First-principles data

Calculations on Co3 Ga2 Ta1 (P4/mmm, tetragonal) with r2SCAN yield a T_CW of 31 K. Calculations on Fe4 Mg1 Pt5 (P4/mmm, tetragonal) with r2SCAN with spin–orbit coupling yield a magnetic anisotropy energy density of 3.89 MJ/m³, a MCA energy of 0.86 meV per magnetic atom, a μ₀H_K of 8.2 T, a dimensionless magnetic hardness (κ) of 1.86 and a theoretical maximum energy product of 281 kJ/m³. Calculations on P-3m1 SrMg2Sb2(10-11) on P21/c Bi2O3(010) with r2SCAN+rVV10 with HSE06 band edges yield a conduction-band offset (SrMg2Sb2 minus Bi2O3) of 0.53 eV. With HSE06, we obtain for Br8 Ca1 Fe2 Tl1 (P1, triclinic) a calculated band gap of 1.55 eV. Calculations on an Au atom occupying a Ga lattice site in zincblende GaAs (F-43m, cubic) with DD-RSH-CAM (remark: further charges may be stable; this method failed its lab check on such levels) yield a (0/−) defect level above the top of the valence band of 0.49 eV. As measured, GaAs (F-43m) has a defect level above the valence band of 0.05 eV (for Au, acceptor, Hall effect). With r2SCAN, we obtain for the 193Ir Mössbauer resonance in Co2 Ir1 (Pnma, orthorhombic) a quadrupolar splitting for Ir of 0.46 mm/s, an electric field gradient (EFG) V_zz at iridium nuclei of 2.77 ×10²¹ V/m² and an EFG asymmetry (Ir) of 0.70. Calculations on Co1 Fe1 Ir6 (P4/mmm, tetragonal) with r2SCAN with spin–orbit coupling yield a magnetic anisotropy energy density of 1.90 MJ/m³ and a MCA energy of 0.65 meV per magnetic atom. Calculations on Ca2 Ir1 Pt1 Sn4 (Amm2, orthorhombic) with r2SCAN yield an electric field gradient (EFG) V_zz at iridium nuclei of -8.44 ×10²¹ V/m², an EFG asymmetry (Ir) of 0.82, an Ir NQCC (absolute value) of 167 MHz, a highest NQR transition frequency for Ir of 92.1 MHz, an electric field gradient (EFG) V_zz at platinum nuclei of -5.06 ×10²¹ V/m² and an EFG asymmetry (Pt) of 0.87. With r2SCAN, we obtain for Pt1 Sr2 Zn2 (C2/m, monoclinic) an electric field gradient (EFG) V_zz at platinum nuclei of -11.6 ×10²¹ V/m² and an EFG asymmetry (Pt) of 0.58. Calculations on As1 Na3 (P6_3/mmc, hexagonal) with r2SCAN with spin–orbit coupling (remark: The undoped crystal's own electrons and holes change the coefficient by 10 μV/K or more up to 10¹⁸ per cm³ at 600 K and up to 10¹⁹ at 900 K, and the second set's often at heavier doping and lower temperature too. Those values, of which some even have their sign reversed, hang on the gap, and on giving electrons and holes the same relaxation time. r2SCAN usually makes a gap too narrow. HSE06 gives these bands a gap of 0.66 eV) yield a Seebeck coefficient at zero doping and 300 K with 1/τ(E) ∝ DOS(E) of -994 μV K⁻¹. With r2SCAN+rVV10, we obtain for HgTl4OSe (P21/m) an electric field gradient (EFG) V_zz at mercury nuclei of 6.60 ×10²¹ V/m², an EFG asymmetry (Hg) of 0.63, a Hg NQCC (absolute value) of 61.7 MHz and a highest NQR transition frequency for Hg of 32.9 MHz. Calculations on Ba1 Ca1 Rh1 Sr2 (P4/mmm, tetragonal) with r2SCAN yield an EFG asymmetry (Sr) of 0.10. With r2SCAN with HSE06 band edges, we obtain for a Fe atom occupying a Ga lattice site in luzonite-type In0.25Ga0.75N (host decomposition products as atomic reservoirs) a charge-state +3 formation energy (E_F at the VB maximum) of -0.14 eV, a charge-state +2 formation energy (E_F at the VB maximum) of -0.29 eV and a charge-state +1 formation energy (E_F at the VB maximum) of -0.15 eV. With r2SCAN, we obtain for Cu3 O12 Ti4 (Im-3, cubic) a T_C of 43 K, a mean-field transition temperature T_MF of 65 K, a T_CW of 65 K and an energy span of the magnon dispersion of 189 meV. With r2SCAN, we obtain for In1 Mn2 Zr2 (Cmmm, orthorhombic) a T_CW of 9.9 K. Calculations on Cu2 Ge1 Hg1 S1 Te3 (Cm, monoclinic) with r2SCAN+rVV10 yield a root mean square displacement (RMSD) of Ge along the crystallographic a axis at 298 K of 0.104 Å, an rms displacement of Ge along the b axis at 298 K of 0.103 Å, a root-mean-square displacement of germanium along the c axis at 298 K of 0.099 Å, a root mean square displacement (RMSD) of Te along the crystallographic a axis at 298 K of 0.111 Å, an rms displacement of Te along the b axis at 298 K of 0.107 Å and a root-mean-square displacement of tellurium along the c axis at 298 K of 0.111 Å.